DFT results

| compound | symmetry | system | method | remark | result |
|---|---|---|---|---|---|
| TaNb3N4 | Pmm2 | -3% biaxial strain in the (001) plane | PBE | doubtful | strain energy E<sub>s</sub> 42.07 meV per atom |
| GeSi7 | Amm2 | +1% biaxial strain in the (100) plane | GFN1-xTB (tight binding) | - | calculated bandgap energy 0.20 eV |
| Ni<sub>3</sub>PtFe<sub>4</sub> | Cmmm | +1% [010] uniaxial strain | PBE | - | DOS near E<sub>F</sub> (about ±0.2 eV) 0.626 states/eV per atom; spin polarisation of the electronic states near the Fermi level -45.98 %; highest spin magnetic moment among all atomic sites 2.722 μB; strain energy E<sub>s</sub> 0.773 meV per atom; stress along the uniaxial loading direction (positive for tension) 2.024 GPa |
| CuY<sub>2</sub>CsS<sub>4</sub> | Cmcm | - | PBEsol | - | electron effective mass m* 0.68 m_0 |